Crystal & Space group & System & Method & Remark & Result \\
\hline
(010)-oriented Ni2Pt surface & C2/m & slab thickness = 3.7 Å & hybrid DFT (HSE06) & doubtful: it includes the strain energy of another functional's geometry & surface energy 1.82 J m-2 \\
InCu2 & Cmcm & neutral V_Cu center, supercell size: 36 atoms & DFT (r2SCAN) & - & mean density of states in a window of roughly ±0.4 eV centred on E_F 0.271 states/eV per atom \\
(110)-oriented inverse Heusler CoFe2Si surface & - & slab thickness = 7.8 Å & DFT (LDA) & - & magnetization M 1.28 Bohr magnetons per atom \\
(11-20)-oriented VNb2HfN4 surface & P3m1 & slab thickness = 4.4 Å & vdW-DF3-opt1 & - & work function 4.08 eV \\
(001)-oriented PtFe2 surface & I41/amd & slab thickness = 22.6 Å & DFT (r2SCAN) & - & surface energy 2.02 J m-2 \\
Ti3Cu4Si2 & P-62m & - & hybrid DFT (HSE06) & - & mean density of states in a window of roughly ±0.4 eV centred on E_F 0.336 states/eV per atom \\
Mg2LaAu4Zn & R-3m & (11-20) surface, 9.0 Å film & r2SCAN+D3(BJ)-ATM & - & mean density of states in a window of roughly ±0.2 eV centred on E_F 0.546 states/eV per atom \\
(100)-oriented Rh2TbB2C surface & I4/mmm & slab thickness = 3.8 Å & DFT (PBEsol) & - & work function 4.21 eV \\
CuSrF4 & I4/mcm & neutral V_Sr center, 24-atom supercell, elemental reference states & AM05 & doubtful: it includes the strain energy of another functional's geometry & formation enthalpy 10.25 eV \\
BiAs3Se6 & P21/m & - & DFT (PBEsol) & - & cell volume per atom 24.7 Å3/atom \\
InIrZrMg & F-43m & - & hybrid DFT (HSE06) & - & theoretical band gap 1.11 eV \\
ordered In1.5Al2.5N3P & P3m1 & neutral Al_In center (site 2 of 3), 64-atom supercell, elemental reference states & hybrid DFT (HSE06) & doubtful: it includes the strain energy of another functional's geometry & formation enthalpy -2.85 eV \\
TiZrHfS4Se2 & Cm & - & rev-vdW-DF2 & - & ΔH_f -1.50 eV atom⁻¹ \\
Ga4AgBa2Ge3 & P-4m2 & neutral Ga_Ge center (5-fold site), supercell size: 30 atoms & DFT (r2SCAN) & - & mean density of states in a window of roughly ±0.4 eV centred on E_F 0.322 states/eV per atom \\
ThOHCl & R-3m & - & MACE-MPA-0+D3(BJ) (machine-learned potential) & - & lowest zone-centre optic mode frequency (negative when imaginary) 60.85 1/cm \\
(110)-oriented ZnAgAuPt surface & P4mm & slab thickness = 4.1 Å & DFT (r2SCAN) & - & surface energy 1.33 J m-2 \\
Co3ZrB2 & R-3m & W_Zr center (site 1 of 2), sublattice concentration 1/6 & DFT (PBEsol) & - & mean density of states in a window of roughly ±0.4 eV centred on E_F 0.523 states/eV per atom \\
Zr3TiSeTe7 & P3m1 & P substituting for Te (site 6 of 7), 1 in 21 & r2SCAN+rVV10 & - & substitution energy 0.77 eV \\
Li4SO3H4 & Pm & - & DFT (r2SCAN) & - & theoretical band gap 4.33 eV \\
InPtTh & P-62m & neutral Pt_Th center, supercell size: 27 atoms & DFT (PBEsol) & - & mean density of states in a window of roughly ±0.4 eV centred on E_F 0.566 states/eV per atom \\
wolframite-type magnesium tungstate & - & In_W center, sublattice concentration 1/4 & DFT (r2SCAN) & - & net spin magnetisation per cell 3 μB; maximum local spin moment 0.796 μB \\
C11b AlCr2 & - & - & r2SCAN-L & - & mean density of states in a window of roughly ±0.4 eV centred on E_F 0.770 states/eV per atom \\
VLi2GeO5 & P4/nmm & Mg_Li center, x_Mg = 12.5% & DFT (r2SCAN) & - & net spin magnetisation per cell 5 μB; maximum local spin moment 1.091 μB \\
VMg3O4 & P2/c & neutral antisite vanadium on the Mg sublattice (site 2 of 3), supercell size: 32 atoms & evGW0@r2SCAN & - & theoretical largest eigenvalue gap in the neighborhood of the Fermi level 2.926 eV; theoretical electronic gap between occupied and empty levels 2.926 eV \\
ordered In0.25Ga0.25Al0.5P & P-4m2 & Cd_Al center (site 3 of 3), sublattice concentration 1/8 & hybrid DFT (HSE06) & - & theoretical largest eigenvalue gap in the neighborhood of the Fermi level 1.734 eV; theoretical electronic gap between occupied and empty levels 0.000 eV \\
Pd2GeO6 & - & 2D slab & SCAN+rVV10 & - & ionisation energy 8.31 eV \\
SrCa2Al & P4/mmm & (110) surface, 8.0 Å film & DFT (r2SCAN) & - & mean density of states in a window of roughly ±0.2 eV centred on E_F 0.939 states/eV per atom \\
Zn2PdAgBa & F222 & - & DFT (r2SCAN) & - & mean density of states in a window of roughly ±0.4 eV centred on E_F 0.426 states/eV per atom \\
HfZrTa2Si2 & I4mm & (100) surface, 7.6 Å film & hybrid DFT (HSE06) & - & theoretical band gap 0.00 eV \\
Al4Cu3Co & P4/mmm & Zn_Al center (next to 6 Al and 8 Cu), sublattice concentration 1/16 & SOGGA & - & mean density of states in a window of roughly ±0.4 eV centred on E_F 0.295 states/eV per atom; electron spin polarization in an energy window around E_F -7.54 %; net spin magnetisation per cell 1.925 μB; maximum local spin moment 0.517 μB \\
IrMoO6 & P4/mnc & Os_Ir center, sublattice concentration 1/4 & DFT (r2SCAN) & - & mean density of states in a window of roughly ±0.4 eV centred on E_F 0.341 states/eV per atom \\
Rb4I3BrF4 & Amm2 & - & SevenNet-l3i5 (machine-learned potential) & - & shear sound speed (polycrystalline) 1.120 km s⁻¹; θ_D from elastic constants 119.9 K \\